## Se₂Si₂Te (space group Cc, no. 9)
Boltzmann equation in r2SCAN+rVV10 results
fractional contribution of intermode tunnelling to κ_ph at room temperature from the phonon Boltzmann equation in r2SCAN: 12.75 %
anisotropy factor κ_lat(max)/κ_lat(min) at room temperature from the BTE with the r2SCAN meta-GGA: 1.23
κ_lat along the lowest-conductivity axis (T = 300 K, BTE, r²SCAN): 0.60 W m⁻¹ K⁻¹
mean relative phonon linewidth at room temperature (BTE, r2SCAN): 2.76 %
average κ_L at room temperature (BTE, r2SCAN): 0.69 W m⁻¹ K⁻¹

## tialite (aluminium titanate), temperature: 300
HSE06 results
lattice thermal conductivity (LTC) along the highest-LTC direction, HSE06-BTE, 300 K: 12.59 W m⁻¹ K⁻¹
directionally averaged lattice thermal conductivity κ_L of the isotopically pure crystal at room temperature from the HSE06 phonon BTE: 11.46 W m⁻¹ K⁻¹
relative weight of the four-phonon channel in the scattering of phonons that carry heat, from HSE06-based Boltzmann transport at room temperature: 9.7 %
phonon mean-free-path at a normalised accumulated thermal conductivity of 0.5 at room temperature (Peierls–Boltzmann equation, HSE06): 99.4 nm
HSE06 phonon thermal conductivity in the b direction at room temperature from Boltzmann transport theory: 12.59 W m⁻¹ K⁻¹
HSE06 lattice thermal conductivity κ_lat in the c direction at room temperature from the phonon Boltzmann equation: 11.34 W m⁻¹ K⁻¹
measured: thermal conductivity = 2 W/(m K)

## S₂Zr₅ (space group C2/c, no. 15)
r2SCAN results
net spin moment: 0.0 μB per atom

## AgS₂Sc (space group R3m, no. 160)
r2SCAN results
ΔE_f: -1.4 eV atom⁻¹

## 1T-titanium(IV) telluride
r2SCAN+D4 results
mass per unit volume: 6.06 g/cc
formation energy with respect to competing phases: -35 meV/atom
DOS at E_F: 0.41 per eV per atom
measured: density = 6.26 g/cm³ (CdI2 type, X-ray diffraction)

## B₂DyFe₅ (space group Immm, no. 71)
r2SCAN results
remark: 4f moments left out
highest magnetic moment on any atom: 2.35 μ_B
magnetization: 1.32 T
magnitude of the spin polarisation P at the Fermi energy: 6 %
lowest energy among non-FM spin configurations, referenced to FM: 130 meV per magnetic atom

## Cd₂HgMgSe₄ (space group I4̄2m, no. 121)
derived from AMSET without the carriers' screening of phonons (r2SCAN's bands fitted to HSE06's, with spin-orbit coupling), and from the phonons' Boltzmann equation (r2SCAN+rVV10) results
ZT_max (n-type, T = 600 K, κ_ph scaled from 300 K): 0.262

## Ca₄Cd₃Pb(100) surface (space group I4/mmm, no. 139)
r2SCAN results
surface energy σ: 0.7 J/m²

## tetrasulphur tetranitride (space group I4̄2m, no. 121)
r2SCAN results
shear modulus: 3 GPa
elastic modulus (E): 6 GPa

## arsenic(V) sulfide (space group P2₁/c, no. 14)
r2SCAN+rVV10 results
atomic volume: 25 Å³/atom

## C15 W₂Zr(111) surface
r2SCAN results
surface energy σ: 3.2 J/m²

## zinc-blende GeSi (space group F4̄3m, no. 216), temperature: 600, bands: hse06, doping: 19
Boltzmann transport at a constant relaxation time (r2SCAN's bands fitted to HSE06's, with spin-orbit coupling) results
thermopower at n = 10¹⁹ cm⁻³ and T = 600 K within the constant scattering time approximation: -400 μV/K
electron conductivity effective mass at 600 K and a carrier concentration of 10¹⁹ cm⁻³: 0.31 mₑ
electron Fermi-surface complexity factor (carrier density 10¹⁹ cm⁻³, T = 600 K): 7.0
power factor S²σ at optimal electron doping at 600 K for a relaxation time of 10 fs: 44.0 μW/(cm K²)
peak thermoelectric power factor (PF) for electrons along the most favorable axis at 600 K with a constant relaxation time of 10 fs: 44.0 μW/(cm K²)
ratio of the maximum n-type power factor along the best axis to the worst-axis power factor at the same carrier concentration and 600 K: 1.0

## BaO₆TeZr (space group P3̄1c, no. 163)
r2SCAN results
largest eigenvalue of κ_lat (r2SCAN, phonon BTE, T = 300 K): 4.51 W m⁻¹ K⁻¹

## Fe₅Pt₃ (space group Cmmm, no. 65)
r2SCAN results
ΔE_f: -0.2 eV atom⁻¹

## B₂Pt₅ (space group C2/c, no. 15)
PBEsol results
shear modulus: 38 GPa
elastic modulus (E): 108 GPa

## MgO₄Te (space group P2₁/c, no. 14), wavelength: 193
HSE06 results
real part of the complex refractive index at 193 nm from HSE06 bands: 2.09
Δn at 193 nm (HSE06 bands): 0.156

## ZrCuSiAs-type LaZnAsO (space group P4/nmm)
HSE06 results
net spin moment: 0.0 μB per atom

## Ga₆La₄O₁₅ (space group Ima2, no. 46)
r2SCAN results
electronic contribution to the dielectric constant from r2SCAN: 3.85

## CsLiTe₂Zn (space group I4̄m2, no. 119)
r2SCAN+rVV10 results
atomic volume: 31 Å³/atom

## AgGa₅S₈ (space group P4̄2m, no. 111)
HSE06 results
computed energy gap: 2.3 eV

## K2TeS2 (space group Cmc21)
r2SCAN results
high-frequency dielectric constant ε_∞: 5.71

## Gd₂Ni₇ (space group R3̄m, no. 166)
r2SCAN results
percentage of the positive CTE contribution offset by negative-Grüneisen modes at room temperature (r2SCAN): 0.00 %
fully quasi-harmonic mean linear thermal expansivity at room temperature computed with r2SCAN: 11.8 ppm/K

## Mo₂O₆V (space group P4₂/mnm, no. 136)
LDA results
TDDFT reflectance at 58.4 nm: 11.61 %
TDDFT reflectance at 30.4 nm: 1.78 %
attenuation length at a wavelength of 58.4 nm from time-dependent DFT: 6.6 nm
attenuation length at a wavelength of 30.4 nm from time-dependent DFT: 9.3 nm

## RbInTe2 (space group I4/mcm), (110) surface
r2SCAN results
remark: may be polar
surface energy σ: 0.6 J/m²